{"compound": "monoclinic La2AlGaO6", "space_group": "C2/m, no. 12", "method": "MACE-MPA-0 (machine-learned potential)", "shear sound speed (polycrystalline) [km s⁻¹]": 3.007, "ΘD (elastic) [K]": 443.9}
{"compound": "orthorhombic Zn2Cd2Se2STe", "space_group": "Pmm2, no. 25", "method": "PET-MAD-S 1.6 (machine-learned potential)", "shear sound speed (polycrystalline) [km s⁻¹]": 1.992, "ΘD (elastic) [K]": 223.8}
{"compound": "Li9BiSb2", "space_group": "Immm", "method": "PET-OMAD-S+D3(BJ) (machine-learned potential)", "shear sound speed (polycrystalline) [km s⁻¹]": 2.469, "ΘD (elastic) [K]": 322.0}
{"compound": "Pd5Pt3", "space_group": "I4/mmm", "method": "PET-OMat-S (machine-learned potential)", "shear sound speed (polycrystalline) [km s⁻¹]": 1.753, "ΘD (elastic) [K]": 237.4}